First-principles data

triclinic Be₁₅Sn₂Ge₁₅N₃₂ in P1, triclinic
functional: r2SCANh
density: 5.21 g/cc

orthorhombic Y₂HfN₃ in Immm, orthorhombic
functional: r2SCAN meta-GGA
density: 8.22 g/cc
energy above the lowest-energy combination of other phases: 22 meV atom⁻¹
cohesive energy E_c: 6.79 eV atom⁻¹
Fermi-level density of states: 0.18 per eV per atom

monoclinic CsTiNb₂W₈Si₂₂N₄₄ in Pm, monoclinic
functional: r2SCAN meta-GGA
density: 4.87 g/cc
energy above the lowest-energy combination of other phases: 25 meV atom⁻¹
cohesive energy E_c: 6.21 eV atom⁻¹
Fermi-level density of states: 0.08 per eV per atom

triclinic MnGa₃Nb₁₁WO₃₆ in P1, triclinic
functional: r2SCAN meta-GGA
density: 5.40 g/cc
energy above the lowest-energy combination of other phases: 80 meV atom⁻¹
cohesive energy E_c: 6.34 eV atom⁻¹

Pd16BeBi7 in P-1
functional: GGA-PBEsol
density: 12.51 g/cc
energy above the lowest-energy combination of other phases: 62 meV atom⁻¹
Fermi-level density of states: 0.40 per eV per atom

WAs2 in C2/m
functional: r2SCAN meta-GGA
density: 10.86 g/cc
energy above the lowest-energy combination of other phases: 17 meV atom⁻¹
cohesive energy E_c: 4.63 eV atom⁻¹
Fermi-level density of states: 0.35 per eV per atom

rock-salt ScAs in Fm-3m, no spin
functional: r2SCAN meta-GGA
density: 4.85 g/cc
cohesive energy E_c: 5.03 eV atom⁻¹
Fermi-level density of states: 0.107 per eV per atom
measured: ScAs (Fm-3m): cohesive energy 945 kJ/mol (heats of formation)

trigonal Ge₉Se₂ in P3̄m1, trigonal
functional: r2SCAN+rVV10
density: 5.24 g/cc
energy above the lowest-energy combination of other phases: 53 meV atom⁻¹
cohesive energy E_c: 3.85 eV atom⁻¹

tetragonal Ba₂HfS₄ in I4/mmm, tetragonal
functional: r2SCAN+rVV10
density: 5.06 g/cc
energy above the lowest-energy combination of other phases: 1 meV atom⁻¹
cohesive energy E_c: 5.61 eV atom⁻¹

CuNbO3 in R3c
functional: r2SCAN meta-GGA
density: 6.12 g/cc
energy above the lowest-energy combination of other phases: 79 meV atom⁻¹
cohesive energy E_c: 5.87 eV atom⁻¹

cubic Sr₃Bi₂Si₃S₁₂ in Ia3̄d, cubic
functional: r2SCAN+rVV10
density: 3.94 g/cc
energy above the lowest-energy combination of other phases: 53 meV atom⁻¹
cohesive energy E_c: 4.30 eV atom⁻¹

triclinic Ni₃₇Os₂O₄₀ in P1̄, triclinic
functional: r2SCAN+U
density: 7.18 g/cc
energy above the lowest-energy combination of other phases: 66 meV atom⁻¹

W3Mo3Al2 in R32
functional: r2SCAN meta-GGA
density: 12.16 g/cc
energy above the lowest-energy combination of other phases: 14 meV atom⁻¹
cohesive energy E_c: 6.17 eV atom⁻¹
Fermi-level density of states: 0.44 per eV per atom

trigonal Mg₂₉Hf₆BiN₄ in P3m1, trigonal
functional: r2SCAN meta-GGA
density: 4.10 g/cc
energy above the lowest-energy combination of other phases: 39 meV atom⁻¹
cohesive energy E_c: 3.11 eV atom⁻¹
Fermi-level density of states: 0.38 per eV per atom

Na3Sc7Zr3S15 in Cm
functional: r2SCAN meta-GGA
density: 3.27 g/cc
energy above the lowest-energy combination of other phases: 66 meV atom⁻¹
cohesive energy E_c: 5.30 eV atom⁻¹
Fermi-level density of states: 0.24 per eV per atom

orthorhombic Lu₂Hf₃ in Cmme, orthorhombic
functional: r2SCAN meta-GGA
density: 11.55 g/cc
energy above the lowest-energy combination of other phases: 63 meV atom⁻¹
cohesive energy E_c: 5.49 eV atom⁻¹
Fermi-level density of states: 0.77 per eV per atom

tetragonal Co₅AlTe₂ in I4/mmm, tetragonal
functional: r2SCAN meta-GGA
density: 6.82 g/cc
energy above the lowest-energy combination of other phases: 143 meV atom⁻¹
cohesive energy E_c: 4.02 eV atom⁻¹
Fermi-level density of states: 0.59 per eV per atom

cubic Co₂ZrGe in Fm3̄m, cubic
functional: r2SCAN meta-GGA
density: 8.52 g/cc
energy above the lowest-energy combination of other phases: 87 meV atom⁻¹
cohesive energy E_c: 5.16 eV atom⁻¹
Fermi-level density of states: 0.18 per eV per atom

tetragonal BaGe in I4₁/amd, tetragonal
functional: r2SCAN+rVV10
density: 5.30 g/cc
energy above the lowest-energy combination of other phases: 54 meV atom⁻¹
cohesive energy E_c: 3.83 eV atom⁻¹
Fermi-level density of states: 0.21 per eV per atom

Ti2NiAg2 in I4/mmm
functional: r2SCAN meta-GGA
density: 7.86 g/cc
energy above the lowest-energy combination of other phases: 76 meV atom⁻¹
cohesive energy E_c: 4.06 eV atom⁻¹
Fermi-level density of states: 0.85 per eV per atom

orthorhombic RuIr₄Pd₂Hg₃Ga₆ in Pmmm, orthorhombic
functional: r2SCAN meta-GGA
density: 13.99 g/cc
energy above the lowest-energy combination of other phases: 35 meV atom⁻¹
cohesive energy E_c: 4.22 eV atom⁻¹
Fermi-level density of states: 0.23 per eV per atom

rhombohedral K₃Cu₃P₂ in R3̄m, rhombohedral
functional: r2SCAN meta-GGA
density: 3.32 g/cc
energy above the lowest-energy combination of other phases: -39 meV atom⁻¹
cohesive energy E_c: 3.04 eV atom⁻¹

tetragonal ScZr₄Ge₃ in I4/mcm, tetragonal
functional: r2SCAN meta-GGA
density: 6.66 g/cc
energy above the lowest-energy combination of other phases: 68 meV atom⁻¹
cohesive energy E_c: 5.62 eV atom⁻¹
Fermi-level density of states: 0.55 per eV per atom

CsCuThTe3 in Cmcm
functional: r2SCAN+rVV10
density: 6.25 g/cc
energy above the lowest-energy combination of other phases: -42 meV atom⁻¹
cohesive energy E_c: 4.32 eV atom⁻¹